Calculated properties

FrNa2BS3 (space group Pmmn) by r²SCAN+rVV10 → calculated band gap 2.8 eV